formula	symmetry	method	Sommerfeld coefficient γ in r2SCAN [mJ/(mol K²)]
ScPt2Si	Pnma	r2SCAN with the coupling to phonons	4.30
Cs2Th3Te6	C2/m	r2SCAN with the coupling to phonons	35.61
Ho2Sc3Se6	C2/m	r2SCAN with the coupling to phonons	17.15
Hf2TiN2	C2/m	r2SCAN with the coupling to phonons	6.43
Y8As3S4	C2/m	r2SCAN with the coupling to phonons	15.84
Ti6Ge5	Ibam	r2SCAN with the coupling to phonons	47.56
Ca2Pt2Cu	Immm	r2SCAN with the coupling to phonons	4.74
Ti4CuO2	Cmcm	r2SCAN with the coupling to phonons	15.01
MgHf3O	Cmcm	r2SCAN with the coupling to phonons	8.67
Sc5HfN6	C2/m	r2SCAN with the coupling to phonons	4.27
Dy2Pd2Ga	C2/c	r2SCAN with the coupling to phonons	9.26
Pd3PtIn4	Im-3m	r2SCAN with the coupling to phonons	9.81